At the HISS level, HfTi2NbN4 [P3m1] shows a theoretical E_g of 0.00 eV.
According to AM05, Mg2NbZn3 [P4/mmm] has an average volume per atom of 16.4 Å3/atom.
According to GGA-PBEsol, Co2PtNiAl2 [P4mm] has an isotropic aggregate V_S of 3.078 km s⁻¹ and an elastic-constant Debye temperature T_D of 449.0 K.
According to r²SCAN, Ga2B2N3As [Cm] has an average distance from the B site to its first coordination shell of 1.675 angstrom.